First-principles data

With HSE06, we obtain for an yttrium interstitial defect in diamond cubic elemental silicon in #227 (charge 0, spin 3/2, about Td symmetry, nucleus: Si with 4 Si at 2.35 Å, 9.73 Å from the atom with the most spin, mean of 12 alike) (remark: the ground state is unsure; probably depends on the cell's size) a spin density integrated over the atom's Voronoi cell of 0.004 electrons and a s-orbital spin population in the atom's PAW sphere of 0.001 electrons.
Calculations on a pair made of a vacant oxygen site and a nitrogen-on-oxygen substitution in ordered Hf$_{0.5}$Zr$_{0.5}$O$_2$ in #7 (polar orthorhombic phase, Hf and Zr in alternate (001) planes, charge 0, spin 1/2, on the O site with 1 Hf and 2 Zr at a mean 2.11 Å and the O site with 2 Hf and 2 Zr at a mean 2.19 Å, about C1 symmetry, nucleus: Hf with 6 O at 2.06 to 2.27 Å and 1 N at 2.15 Å, 6.1 Å from the atom with the most spin) with PBEsol on HSE06 geometries yield a spin density integrated over the atom's Voronoi cell of 0.012 electrons.
With PBEsol on HSE06 geometries, we obtain for P on Si's site next to P on Si's site in beta-Si3N4 in P63/m (charge -1, spin 1/2, about C1 symmetry, nucleus: Si with 4 N at 1.73 to 1.76 Å, 2.99 Å from the atom with the most spin) (remark: this charge is never the stable one) a spin density integrated over the atom's Voronoi cell of 0.009 electrons.
With r2SCAN on HSE06 geometries, we obtain for a tungsten-on-silicon substitution in 4H-carborundum (4H polytype, charge 0, spin 1, on the quasi-cubic site of Si, about C3v symmetry, nucleus: Si with 4 C at 1.87 to 1.89 Å, 3.2 Å from the atom with the most spin, mean of 3 alike) a spin density integrated over the atom's Voronoi cell of 0.024 electrons.